First-principles data

[Sc(H₃SiO₄)₂(H₂O)₄]+ in aqueous media (octahedral, singlet, ligand bound by 2 O, protonated at O ×6; ligand, in any protonation state: silicate) was studied in B3LYP-D4/C-PCM with 12 explicit outer waters, where its mean length of the bonds between Sc and ligand O equals 1.977 Å, its average Sc–OH₂ bond length equals 2.226 Å, its number of solute–H···OH₂ hydrogen bonds to the outer waters equals 10 and its number of H-bonds accepted from outer-shell waters equals 6.